DFT results

a Si vacancy with 2 N in place of 2 C beside it near the interface of nitrided SiO2 on the polar faces of 4H-SiC (3.2 Å from interface 1 into the 4H-SiC, Si-face (0001) 4H-SiC in contact with nitrided SiO2) was studied in HISS (remark: one site in one model; the defect moves or rebonds away from this site; its rebonding leaves an atom further out short of a bond; a broken-symmetry spin state; not checked against measurements), where its passivation reaction energy (negative if exothermic) exchanging atoms with N2 molecules and graphite (Fermi level at mid-gap of 4H-SiC) equals -5.94 eV.